| Crystal | Space group | Case | Theory | Remark | Result |
|---|---|---|---|---|---|
| hydrogen transfer from SiHI2* to the Sc/Si-terminated ScSi(010) surface (c < a < b axis convention) to give SiI2* and H* | - | - | harmonic transition-state theory on RPBE//rev-vdW-DF2 | only an estimate, as no saddle converged; a reactant or product has no intact minimum; further bonds break past the saddle | log10(k_1/s⁻¹), forward step, T = 200 °C 9.9; log10(k_1/s⁻¹), forward step, T = 300 °C 10.5; log10(k_1/s⁻¹), forward step, T = 400 °C 11.0 |
| α-cristobalite SiO2(101) with 4.9 single silanols per nm² | - | band of the Si-O stretch of O bonded to Ru and Si (one mode per cell) at the reacting site before the step O-Ru(C5H5)* + HCOOH → O-Ru(O2CH)* + CpH (earlier: RuCp2 binds at O-H and loses Cp as CpH), 1.6 nm² cell | DFT (PBEsol) | not checked against measurements | integrated IR absorption intensity per cell, polarised along the surface normal 310 km/mol |
| adsorbed Al monomer on compressively strained Ir(111) (3%, biaxial) | - | - | r2SCAN+rVV10 | this method missed its lab check on metal adatoms | energy of adsorption from the free atom (negative for stable adsorption) -4.468 eV |
| monoclinic HfO2 | - | complex formed by Mg at the Hf position and Nb at the Hf position, charge 0, spin 1/2, about C1 symmetry, nucleus: O with 2 Hf at 2.00 to 2.01 Å and 1 Mg at 2.11 Å, 2.72 Å from the atom with the most spin | PBEsol on HSE06 geometries | this charge is never the stable one | a_iso(¹⁷O) -6.47 MHz; ¹⁷O dipolar hyperfine coupling T (A∥ = a_iso + 2T) -14.2 MHz; ¹⁷O quadrupole coupling constant 1.58 MHz; net unpaired spin inside the atomic Voronoi polyhedron 0.091 electrons |
| HfSiO4 | I41/amd | B on Si's site next to La on Hf's site, in its lowest form at each charge | DFT (r2SCAN) | not checked against measurements | relaxation volume in charge state -1 with the Fermi level at the valence band maximum 10.8 Å^3; relaxation volume for q = -1, E_F at the CBM 6.9 Å^3 |
| free-standing (001) slab of polar orthorhombic (Pca21) ZrO2 with 6 cation layers | - | polar axis along c, 1×2 supercell (53 Å²) with 2 OH⁻ adsorbed on the positive surface and 2 H⁺ on the negative surface, 1 Ba substituting for Zr and 1 oxygen vacancy, dopants in the outermost cation layer of the negative polar surface | r2SCAN on r2SCAN+rVV10 geometries | the same calculation in r2SCAN+rVV10 missed its lab check; includes a lasting rearrangement of the host | ΔE_seg(Ba) relative to the central layer, negative favors segregation -2.416 eV per Ba |
| clean Ge(001)-(2×1) apart from the reaction site | - | reaction CH3* + H* → CH4(g) (recombinative desorption) at facing atoms of two dimer rows (Ge-CH3 and Ge-H), in-plane supercell area 2.56 nm² | r2SCAN+rVV10 | - | zero-point correction to the activation barrier -0.06 eV; difference in zero-point energy between the separated products and the reactant state (products minus reactant) 0.02 eV |
| amorphous Ga-Zn mixed oxide with a molar Ga-to-Zn ratio of 1:2 | - | O atom (neighbours Ga at 1.82 Å (which has 3 O), Zn at 1.92 Å (4 O), Zn at 1.96 Å (4 O); 3.38 Å from the defect) at an O vacancy holding one H (charge 0; as H on metal; the missing O was bonded to 1 Ga and 2 Zn; nearest metals Zn at 1.7 Å, Ga at 1.9 Å, Zn at 2.3 Å, Zn at 3.2 Å and Zn at 3.4 Å) | DFT (r2SCAN) | not checked against measurements; a learned potential made the glass; it may ionize in a larger cell; this form is never the stable one in HSE06 | A_iso(¹⁷O) -54.1 MHz; principal value of A(¹⁷O) with the smallest magnitude -40.9 MHz; ¹⁷O hyperfine principal value (intermediate in magnitude) -41.5 MHz; principal ¹⁷O hyperfine coupling constant of largest magnitude -80.0 MHz |